Computed values

compound & case & theory & remark & result \\
\hline
Ru(0001), with a quarter layer of O in hcp hollows (2×2) & Hf atom (bonded to 4 I, and to O and 2 Ru of the surface) of intact adsorbed HfI4, coverage 0.99 per nm² & r2SCAN+rVV10 & partly dissociated, with a bond stretched by over 18%; a bond of the surface opens & shortest Hf–I bond length 2.75 Å; max. Hf-I bond distance 3.15 Å; length of the Hf-O bond to the substrate 1.92 Å; shortest Hf(adsorbate)–Ru(surface) bond length 3.07 Å; length of the longest bond from hafnium to surface ruthenium 3.08 Å; Δz above the uppermost heavy atom of the adsorbate-free surface 1.3 Å \\
low-density a-InGaZnO$_4$ model with ρ = 4.75 g·cm⁻³ & O atom (bonded to 3 In; 3.63 Å from the defect) at an O vacancy (charge 0; the missing O was bonded to 3 In and 1 Ga; nearest metals In at 1.6 Å, In at 2.2 Å, In at 2.5 Å, Ga at 2.6 Å and Zn at 3.4 Å) & DFT-r2SCAN & such values missed their lab check; a learned potential made the glass & ¹⁷O quadrupolar coupling constant C_Q 4.23 MHz; quadrupole asymmetry parameter η 0.51 \\
β-Si3N4(0001) with 6.0 NH2 and 6.0 NH per nm² & band of the symmetric N-C stretch of CH3 bonded to N (mixed with the rock of CH3 bonded to N; 2 modes per cell) at the reacting site after the step N-H* + SiMe2(NMe2)2 → N-SiMe(NMe2)2* + CH4, 1.5 nm² cell & r2SCAN+rVV10 & such values missed their lab check in r2SCAN+rVV10; the product may have lower forms & harmonic wavenumber of the lowest mode in the band 992 1/cm; ν̃_harm of the band's highest-wavenumber component 1007 1/cm; harmonic frequency (E ⊥ surface) 1007 1/cm; IR frequency in the harmonic approximation, with the E-field along the surface 995 1/cm \\
Pb substituting for Al at the Σ5 (210)[001] symmetric tilt grain boundary in fcc Al & one Pb atom per 0.18 nm² of boundary, pulled along its normal at 0 K with the lateral lattice held, 32-site bicrystal 4.0 Å across at its narrowest with boundaries 15 Å apart, strain counted from the clean bicrystal's length, tension positive & RPBE & - & stress along the loading direction at 0% strain -5.3 GPa; stress along the loading direction at 3% strain -2.2 GPa; stress along the loading direction at 6% strain 0.4 GPa; stress along the loading direction at 9% strain 2.3 GPa; stress along the loading direction at 12% strain 3.3 GPa; stress along the loading direction at 15% strain 4.1 GPa \\
gaseous WCpH & name: (cyclopentadienyl)hydridotungsten & r2SCAN-D4//ωB97X-D3(BJ) & the singlet is spin-contaminated, so the true gap is probably about twice this & electronic energy of the singlet state with respect to the triplet state 0.10 eV \\
wurtzite Al$_{0.67}$Sc$_{0.33}$N with 4.17% B on the cation sublattice & stress-free, one quasi-random Al30Sc16B2N48 cell & DFT (LDA) & - & v$_L$ along c at constant D 8.63 km s⁻¹ \\
CH$_3$C(CH)NH* → CH$_3$C(CH)N* + H* on Al/Ni-terminated NiAl(110) & - & harmonic transition-state theory on RPBE//rev-vdW-DF2 & - & log10(k$_1$/s⁻¹), forward step, T = 200 °C -3.3; log10(k$_1$/s⁻¹), forward step, T = 300 °C -0.6; log10(k$_1$/s⁻¹), forward step, T = 400 °C 1.4; 300 °C reverse rate constant per site at unit coverages, log10(k/s⁻¹) 3.0 \\
individual Zr atom on substrate-free graphene with an isolated C monovacancy & - & rev-vdW-DF2 on r2SCAN+rVV10 geometries & not checked against measurements; leaving the opening costs more & out-of-plane migration barrier through the layer from the landing site 5.02 eV \\